Within DD-PBE0 on HSE06 geometries, the complex formed by gallium-site lithium and nitrogen-site sulfur in GaN (charge 0, spin 1/2, about Cs symmetry, nucleus: Ga with 4 N at 1.92 to 1.97 Å, 1.97 Å from the atom with the most spin) is found to have a CQ(⁶⁹Ga) of 18.9 MHz and a ∫(ρ↑ − ρ↓) dV over the atom's Voronoi cell of -0.002 electrons.